Computed values

compound & case & theory & remark & result \\
\hline
amorphous Al2O3 bearing 7.2 OH groups per square nanometer & O atom (bonded to W) of intact adsorbed WOCl4, adsorption density 0.90 nm⁻² & PBEsol ΔSCF on r2SCAN+rVV10 geometries & not checked against measurements; one small patch, and a learned potential made the glass; the surface is metastable, as it has a lower form; a bond of the surface opens; less sure, as electrons probably drifted into a level that the hole pulls down & O 1s XPS chemical shift referenced to the O atom bonded to W in the free WOCl4 molecule -2.34 eV \\
slab model of the orthorhombic Pbcn ZrO2 (101) surface (free-standing, 5 cation layers) & clean slab, indexed to a 5.0 × 5.6 × 5.2 Å bulk cell & one-shot HSE06 on r2SCAN+rVV10 orbitals and geometries & not checked against measurements & bulk energy difference ΔE, parent phase minus monoclinic (P21/c) phase 108.6 meV per cation \\
gas-phase reaction Mo(N(CH3)2)4 → Mo(N(CH3)2)3(CH3N) + CH3 & - & rev-vdW-DF2//PBE0-D3(BJ) & not checked against measurements & reaction enthalpy at 298 K 162.2 kJ mol⁻¹ \\
C54 titanium disilicide & aluminum at the titanium position & RPBE & not checked against measurements & relaxation volume ΔV_rel 1.5 Å3; dE_f/dε for biaxial strain in the (001) plane, tension positive 5 meV/%; strain coefficient of the formation energy for uniaxial stress along [100], tension positive 20 meV/% \\
shorted SrVO3(001)/PbZr0.5Ti0.5O3(001)/SrVO3(001) MFM stack (tetragonal P4mm ferroelectric, VO2 electrode termination) & 17 cation planes thick, ending in PbO, ordered alloy, cubic perovskite SrVO3 strained to fit the film, abrupt single-domain model & PBEsol on r2SCAN+rVV10 geometries & the same calculation in HSE06 missed its lab check; sensitive to spin; a band edge is near the Fermi level in r2SCAN+rVV10, so carriers may spill into the film & conduction-band offset from the electrode Fermi level (P away from the interface) 1.05 eV; n-type Schottky barrier with polarisation pointing towards the interface -0.03 eV; Φp (P pointing away from the interface) 1.35 eV; p-type Schottky barrier with polarisation pointing towards the interface 2.44 eV \\
NiF2(110) & reaction NiCl* + F* + HCl(g) → NiCl2* + HF(g) at a top Ni atom (originally bonded to 5 F), 1.20 nm² cell & HSE06-D3(BJ)//r2SCAN+rVV10 & not checked against measurements; a state may be metastable & reaction energy for uptake of the ligand -0.07 eV \\
CH2N_ad → HCN_ad + H_ad on δ-Ni2Si (100) (Ni-terminated, axes b < a < c) & - & harmonic transition-state theory on rev-vdW-DF2 & this method missed its lab check on barriers & log₁₀ of the forward rate constant kf (s⁻¹) at 200 °C 6.8; log₁₀ of the forward rate constant kf (s⁻¹) at 300 °C 7.9; log₁₀ of the forward rate constant kf (s⁻¹) at 400 °C 8.7; log10 of the site-normalized backward rate constant in s⁻¹ at unit coverages, 300 °C 8.4 \\
amorphous HfO2 with 6.7 OH per nm² & reaction O-H* + Ru(EtCp)2 → O-Ru(EtCp)* + EtCpH (Ru(EtCp)2 = bis(ethylcyclopentadienyl)ruthenium) at a full inhibitor layer of (dimethylamino)trimethylsilane (bound by SiMe3(NMe2) + H* → SiC3H9* + C2H7N; 2.5 per nm²), less one molecule per cell,, 1.19 nm² cell & HSE06-D3(BJ)//r2SCAN+rVV10 & not checked against measurements; one patch of a glass that a learned potential made & reaction energy with the products still adsorbed, referenced to the separated reactants 0.91 eV; ΔE, separated reactants → separated products 1.31 eV \\